ωB97M-V//PBE0-D3(BJ) predicts that the gas-phase reaction Cu(Me-amd) + H2O → Cu(OH) + HMe-amd (Me-amd: N,N'-dimethylacetamidinato) (remark: not checked against measurements) has a Gibbs free energy of reaction at 500 K and 1 bar of 29 kJ mol⁻¹ and a Gibbs free energy of reaction at 700 K and 1 bar of 24 kJ mol⁻¹.
ωB97M-V//PBE0-D3(BJ) predicts that the gas-phase reaction [ZnH(OMe)]2 → 2 ZnH(OMe) (remark: not checked against measurements) has a Gibbs free energy of reaction at 500 K and 1 bar of 82 kJ mol⁻¹ and a Gibbs free energy of reaction at 700 K and 1 bar of 48 kJ mol⁻¹.